DFT results

When an O atom (neighbours In at 2.07 Å (which has 5 O), Zn at 2.08 Å (4 O), In at 2.12 Å (5 O); 2.0 Å from the defect) at an O vacancy holding one H (charge -1; as H on metal; the missing O was bonded to 3 In and 1 Zn; nearest metals Zn at 1.5 Å, Zn at 1.7 Å, Zn at 1.8 Å, Zn at 2.4 Å and Zn at 3.2 Å) in non-crystalline InGaZnO4 is calculated with r2SCAN meta-GGA (remark: such values missed their lab check; a learned potential made the glass; metals trap two of the electrons, and in HSE06 such forms are almost never as stable as charge +1; includes a lasting rearrangement of the glass; the sign means little, as η is near 1), the quadrupole coupling C_Q of ¹⁷O is -2.29 MHz and the field-gradient asymmetry η is 0.91.